Computed values

When Ti₅Mn₄Fe (P4/mmm) is calculated with DFT (PBEsol), the density of states within about 0.2 eV of the Fermi energy is 0.994 states/eV per atom, the electron spin polarization in an energy window around E_F is -4.10 %, the shear modulus (VRH average) is 72.27 GPa, the E_Hill is 189.6 GPa, the C11 is 325.3 GPa and the C12 is 88.95 GPa.
We ran hybrid DFT (HSE06) on a slab cut parallel to the (100) plane of Mn₂Pt₅Zn (≈8-Å-thick layer, film plane {110} in the underlying cubic frame) and found that its density of states within about 0.2 eV of the Fermi energy is 0.359 states/eV per atom, its electron spin polarization in an energy window around E_F is -22.83 % and its largest local magnetic moment (spin contribution) is 4.435 μ_B.
When Ta₃Cr(110) surface (P4/mmm) (4.5-Å-thick slab) is calculated with DFT (r2SCAN) (remark: doubtful), the density of states within about 0.2 eV of the Fermi energy is 1.426 states/eV per atom.
When the (10-10) surface of Ir2Rh (P-3m1) (9.3 Å film) is calculated with DFT (r2SCAN), the density of states within about 0.2 eV of the Fermi energy is 1.209 states/eV per atom.